Computed values

amorphous InZnO_x (In/Zn = 5/1), Zn atom (bonded to 4 O; 3.32 Å from the defect) at an O vacancy holding one H (charge +1; as H on metal; the missing O was bonded to 3 In and 1 Zn; nearest metals In at 2.1 Å, In at 2.2 Å, In at 2.6 Å, Zn at 3.3 Å and In at 3.4 Å) | r2SCAN (remark: not checked against measurements; a learned potential made the glass; without the cell's charged background, about 0.2 eV higher per unit of positive charge; with the core hole its sign may differ) | Zn 1s binding energy shift in the initial-state approximation, relative to the Zn mean in the pristine film: 0.26 eV | ΔE_B(Zn 1s, initial state) with respect to the same site in the defect-free cell: 0.21 eV
the reaction NH3* → NH2* + H* on Rh(100) | rev-vdW-DF2 | N-H separation at the saddle point for the dissociating bond: 1.43 Å | magnitude of the TS imaginary frequency with the slab atoms held fixed: 1097 1/cm | Q_ads^TS (Bader, net): -0.03 e | change in forward activation energy on including zero-point energy: -0.16 eV
OsAl (Pm3̄m), substrate-free layer, 2.97 nm thick, parallel to the (110) plane, 14-monolayer film, J ∥ [11̄0], 300 K | RPBE on rescaled r2SCAN geometries (remark: not checked against measurements) | ballistic conductance per unit width G/W: 36.1 G₀/nm | conductance per unit cross-section in the ballistic limit: 0.933 ×10¹⁵ S/m² | (G_bal/A)/(G_bal/A)_bulk: 0.700 | conductivity relative to bulk at the same constant relaxation time: 0.539
m-ZrO₂ (1̄11) slab in vacuum (P21/c, 6 cation layers), bare, 1 Ce_Zr per 44 Å² cell, dopants in the second cation layer | LDA on r2SCAN+rVV10 geometries (remark: the same calculation in r2SCAN+rVV10 missed its lab check) | Ce dopant segregation energy referenced to the mid-film position, negative for favorable segregation: -0.040 eV per Ce